First-principles data

solute Re at a Σ = 3 (110) twist boundary in BCC Mo, one solute per 0.84 nm² of boundary area by r²SCAN (remark: this method missed its lab check) -> minimum segregation energy over all sites, relative to a substitutional site in bulk Mo (negative if bound) -0.15 eV